DFT results

crystal; theory; remark; result
IrGe/zinc oxide (000-1) contact; r2SCAN with HSE06 band edges; this method failed its lab check; "Schottky barrier height for electrons -0.21 eV; Schottky barrier height for holes 2.71 eV"
P42/nmc ZrO2(001) on Im-3m Nb(100); r2SCAN+rVV10; "an idealized interface; this method failed its lab check"; "inverse interface capacitance 1/Ci (ions frozen) -2.1 m²/F; additional equivalent oxide thickness (EOT) with clamped ions -0.7 Å"
cubic holmium monotelluride (100)/orthorhombic AuSn4(010); r2SCAN+rVV10; -; "W_sep 1.16 J/m^2; shortest film–substrate distance 2.99 Å; Φ(HoTe) − Φ(AuSn4) -0.81 eV"
Hf-terminated strontium hafnate (010)–chromium(110) interface; r2SCAN+rVV10; this method failed a lab check: a work of adhesion's change between two substrates; "W_sep 1.70 J/m^2; work of adhesion (capped at twice the metal surface energy) 1.70 J/m^2; wetting angle 117 deg"